According to DFT (PBEsol), the tetragonal Ag9Cu (110) surface (space group P4/m, no. 83) (4.5 Å film) (remark: doubtful: the k-mesh, or the interpolation on it, may be too coarse) has a work function Φ of 4.22 eV.

According to r2SCAN+SOC, Ba2CaPt7Al2 (space group C2/m) has an electronic DOS in a window of about ±0.4 eV centered on the Fermi energy of 0.378 states/eV per atom.

At the DFT (r2SCAN) level, a mercury-on-aluminum substitution in tetragonal AlNbO4 (space group I41md, no. 109) (1 in 6) (remark: doubtful: a missing or small moment may come from starting with too little spin, or none) shows an average distance from the dopant site to its 6 nearest neighbors of 2.208 Å.

At the DFT (r2SCAN) level, MgLaAg2 (space group P63/mmc) shows an E_form of -0.29 eV per atom.